{"compound": "rutile MgF2", "space_group": "P42/mnm", "system": "interstitial Fe", "method": "hybrid DFT (HSE06)", "remark": "the guest may have taken a host atom's site", "nearest-neighbour Fe–F distance, charge state -1 [angstrom]": 2.12}